barium manganese arsenide (BaMn$_2$As$_2$) in I4/mmm, temperature: 300 | Boltzmann equation in r2SCAN | mean width of the phonons, as a share of their frequency, in r2SCAN at 300 K: 1.2 % | share of the lattice thermal conductivity that is tunnelling between modes at 300 K by the Boltzmann equation in r2SCAN: 1.93 %